Computed values

When the (C<sub>O</sub>–Mg<sub>Si</sub>) defect complex in quartz (O<sub>2</sub>Si) (P3<sub>2</sub>21, no. 154) (charge 0, spin 1, about C1 symmetry, nucleus: O with 2 Si at 1.61 to 1.62 Å, 2.84 Å from the atom with the most spin) is calculated with hybrid DFT (HSE06) (remark: the ground state is unsure), the ¹⁷O isotropic hyperfine coupling constant is -6.71 MHz, the uniaxial hyperfine constant b of the oxygen-17 nucleus (A∥ = a + 2b) is -3.00 MHz, the ¹⁷O quadrupolar coupling constant C<sub>Q</sub> is -5.02 MHz, the asymmetry parameter η is 0.33, the net spin within the atom's Voronoi cell is 0.039 electrons and the net s-electron spin within the atom's projector augmented-wave sphere is 0.002 electrons.
When Fe on Hf's site in monoclinic HfO2 (P21/c) (charge -2, spin 2, about C1 symmetry, nucleus: O with 3 Hf at 2.08 to 2.19 Å and 1 Fe at 2.31 Å, 2.31 Å from the atom with the most spin) is calculated with hybrid DFT (HSE06), the ¹⁷O isotropic hyperfine coupling constant is -6.56 MHz, the uniaxial hyperfine constant b of the oxygen-17 nucleus (A∥ = a + 2b) is -1.68 MHz, the ¹⁷O quadrupolar coupling constant C<sub>Q</sub> is 0.47 MHz, the asymmetry parameter η is 0.44, the net spin within the atom's Voronoi cell is 0.028 electrons and the net s-electron spin within the atom's projector augmented-wave sphere is 0.003 electrons.